DFT results

When MgYZn2Ga in I-4m2, #119 is calculated with HSE06 (remark: without LO-TO splitting), the highest Γ-point phonon frequency is 268 cm^-1. When CdCu6In in P-6m2, #187 is calculated with optB86b-vdW, the formation enthalpy is 0.03 eV/atom. We ran r²SCAN on Cd2Zn2STe3 in Amm2 and found that its formation enthalpy is -0.60 eV/atom. When Y2Sc2AlN5 in R3m (-2% uniaxial strain along [1-100]) is calculated with r²SCAN, the E(ε) − E(0) is 4.517 meV/atom and the σ (uniaxial, tension positive) is -6.140 GPa. When ScNbCo4 in F-43m, #216 ((110) in-plane biaxial strain of +1%) is calculated with r²SCAN, the calculated energy band gap is 0.00 eV. We ran PET-OMAD-S (machine-learned potential) on Si4Ge3Sn in Cm, #8 ((001) in-plane biaxial strain of -2%) and found that its cell volume per atom is 22.7 Å³/atom. When Zn3CoN in P4/mmm is calculated with HSE12s, the magnetic moment per atom is 0.44 μB per atom. We ran r²SCAN on Ru2Cu in I4/mmm, #139 and found that its intrinsic resistivity at 300 K is 7.2 micro-ohm cm. We ran rVV10 on MgY2Te4 in R-3m and found that its bulk modulus B0 is 31 GPa. When TiNbAl in P63/mmc is calculated with GGA-PBEsol, the cell volume per atom is 16.3 Å³/atom. When wurtzite zinc(II) oxide ((10-10) in-plane biaxial strain of -1.5%) is calculated with AM05, the calculated energy band gap is 0.79 eV. Measurements on unstrained ZnO (wurtzite, P63mc) find a band gap of 3.2 eV. We ran r²SCAN on ScPt2Ag in I4/mmm, #139 (lattice parameters set to ScPt2Zn values) and found that its phonon-limited in-plane resistivity ρab at room temperature is 8.039 micro-ohm cm, its ρc (phonon-limited, 300 K) is 5.577 micro-ohm cm, its electron-phonon coupling constant λ is 0.151 and its mean free path of electrons at room temperature is 22.79 nm. We ran rSCAN on Ag2CuAsS4 in I-4, #82 and found that its electron effective mass m* is 0.12 m_e. When cotunnite-type ZrO2 in Pnma is calculated with TM, the formation enthalpy is -3.52 eV/atom. In the lab, ZrO2 (phase not stated) shows a formation enthalpy of -258.2 kcal/mol, or -3.732 eV/atom (298 K). When Mg5ZnSe6 in Cm, #8 is calculated with WC, the cell volume per atom is 26.1 Å³/atom. We ran SevenNet-0 (machine-learned potential) on Ti7InN2 in Fm-3m, #225 and found that its longitudinal sound velocity vl (polycrystalline) is 6.259 km/s, its shear sound speed (polycrystalline) is 3.105 km/s and its ΘD (elastic) is 422.9 K. When Ba2AgAuO4 in C2/m, #12 is calculated with GGA-PBEsol (remark: doubtful), the static k value is 18.6. When Ba2CaO3 in C2/c, #15 (sheared by +2.4% between the [001] and [010] axes) is calculated with GGA-PBEsol, the E(ε) − E(0) is 0.839 meV/atom and the shear stress is 0.562 GPa. We ran r²SCAN on Al3PAsSb in C222, #21 (uniaxial [010] strain of -1%) and found that its lowest ω_opt(Γ) (< 0 if imaginary) is 81.06 cm^-1, its average κL at room temperature is 30.86 W/(m K) and its average κL at room temperature (isotopically pure) is 31.39 W/(m K). When V6CN2 in P312, #149 is calculated with PET-OMAD-S (machine-learned potential), the lowest ω_opt(Γ) (< 0 if imaginary) is 170.2 cm^-1. We ran PBEsol+DMFT on Ir2PtRhAl2 in P4mm, #99 and found that its highest long-lived on-site d-electron moment in the paramagnetic (PM) phase is 0.119 μ_B, its largest instantaneous d-electron local moment is 1.190 μ_B and its mass enhancement factor is 1.053. When ScCo3B2 in P6/mmm, #191 is calculated with GGA-PBEsol, the DOS within ~0.2 eV of EF is 0.544 states/eV per atom, the Drude plasma energy ħω_p averaged over directions is 4.498 eV, the bare in-plane plasma frequency ωp,ab is 2.145 eV, the c-axis unscreened plasma energy is 7.176 eV, the (ρλ)_avg over directions is 10.87 10⁻¹⁶ Ω m² and the resistivity–mean free path product in the basal plane is 35.84 10⁻¹⁶ Ω m². We ran r2SCAN+rVV10 on Y2OSeF2 in R-3m, #166 and found that its formation enthalpy is -3.77 eV/atom. We ran PBEsol+U+D3(BJ) on Cd2BiSbO6 in R-3, #148 (remark: without LO-TO splitting) and found that its highest Γ-point phonon frequency is 664 cm^-1.